At the HSE06 level, a platinum-on-tungsten substitution in monoclinic BaWO4 in C2/c, #15 (1 in 4) shows a lattice constant a of 5.654 Å, a lattice constant c of 12.77 Å, a mean distance from the doped site to its 4 nearest neighbours of 1.815 Å and a change in volume per atom of 0.279 %.
According to r2SCAN, an arsenic-on-silicon substitution in Mn5Si3-type V5Si3 (1 in 12) has a lattice constant a of 7.116 Å, a lattice constant c of 4.812 Å, a mean distance from the doped site to its 11 nearest neighbours of 2.610 Å and a change in volume per atom of 0.491 %.
According to r2SCAN, Co substituting for Pd in PtPdNi3 in C2/m (1 in 6) has a lattice constant a of 8.422 Å, a lattice constant b of 2.642 Å, a lattice constant c of 11.39 Å, a mean distance from the doped site to its 12 nearest neighbours of 2.623 Å and a change in volume per atom of -1.027 %.
According to r2SCAN, Ta substituting for V (site 2 of 3) in V5Mn6Ga in C2/m (1 in 10) (remark: doubtful) has a lattice constant a of 7.336 Å, a lattice constant b of 12.74 Å, a lattice constant c of 4.243 Å, a mean distance from the doped site to its 14 nearest neighbours of 2.790 Å and a change in volume per atom of 0.795 %.
At the r2SCAN level, tetragonal SrCuSi3 in I4mm, #107 shows a lattice constant a of 4.263 Å and a lattice constant c of 9.855 Å.
According to r2SCAN, C substituting for O (next to 2 Ag) in Ba2AgO3 in Immm (1 in 15) has a lattice constant a of 3.789 Å, a lattice constant b of 4.262 Å, a lattice constant c of 13.64 Å, a mean distance from the doped site to its 2 nearest neighbours of 2.052 Å and a change in volume per atom of 0.958 %.
According to r2SCAN, a sodium-on-tungsten substitution in hexagonal WAl5 in P6322, #182 (1 in 8) has a lattice constant a of 4.888 Å, a lattice constant c of 8.918 Å, a mean distance from the doped site to its 12 nearest neighbours of 2.867 Å and a change in volume per atom of 1.761 %.
At the HSE06 level, a gallium-on-copper substitution in wurtz-stannite Cu2ZnSiS4 (12.5% Ga) shows a lattice constant a of 7.339 Å, a lattice constant b of 6.616 Å, a lattice constant c of 6.197 Å, a mean distance from the doped site to its 4 nearest neighbours of 2.607 Å and a change in volume per atom of 2.598 %.
At the r2SCAN level, a copper-on-palladium substitution (site 1 of 3) in tetragonal Sr2Pd4ZnP3 in P-4m2, #115 (1 in 16) shows a lattice constant a of 4.276 Å, a lattice constant c of 9.929 Å, a mean distance from the doped site to its 4 nearest neighbours of 2.451 Å and a change in volume per atom of -0.454 %.
At the PBEsol level, tetragonal USiSe in I4/mmm, #139 shows a lattice constant a of 3.851 Å and a lattice constant c of 15.87 Å.
According to r2SCAN, tetragonal InGa2As3 in P-4m2, #115 has a lattice constant a of 4.105 Å and a lattice constant c of 17.51 Å.
According to r2SCAN, a silver-on-gold substitution (site 3 of 4) in trigonal Au4Ga3Sb3 in P3m1, #156 (1 in 12) has a lattice constant a of 4.418 Å, a lattice constant c of 13.11 Å, a mean distance from the doped site to its 8 nearest neighbours of 2.787 Å and a change in volume per atom of 0.174 %.
At the r2SCAN level, tetragonal Mg2RhAu4 in I4/mmm, #139 shows a lattice constant a of 5.546 Å and a lattice constant c of 8.194 Å.
As measured, K2O (cubic, Fm-3m) has a density of 2.32 g/cm³ (293 K, listed as specific gravity). According to HSE06, K2O in P42/mnm has a lattice constant a of 6.092 Å, a lattice constant c of 4.196 Å, a density of 2.009 g/cm³, a mean distance to the nearest neighbour of 2.656 Å and a mean distance from K to its 3 nearest neighbours of 2.664 Å.
At the r2SCAN level, tetragonal MnFe2F8 in I-42m, #121 (remark: not the ground state) shows a lattice constant a of 4.699 Å, a lattice constant c of 11.42 Å, a density of 4.195 g/cm³, a mean distance to the nearest neighbour of 1.928 Å and a shortest distance between two atoms of 1.871 Å.
According to r2SCAN, a germanium-on-carbon substitution (next to 4 Sn) in orthorhombic SnSi3C in Imm2, #44 (1 in 10) has a lattice constant a of 3.722 Å, a lattice constant b of 3.781 Å, a lattice constant c of 26.68 Å, a mean distance from the doped site to its 4 nearest neighbours of 2.551 Å and a change in volume per atom of 2.270 %.